Simulation summary

| Compound | System | Method | Density of states within about 0.2 eV of the Fermi level [states/eV per atom] | Energy relative to the unstrained cell [meV/atom] | Mean in-plane stress, positive in tension [GPa] |
|---|---|---|---|---|---|
| Cr3Si-type Nb₃Rh | -0.75% biaxial strain in the (001) plane | r2SCAN | 0.665 | 2.707 | -3.414 |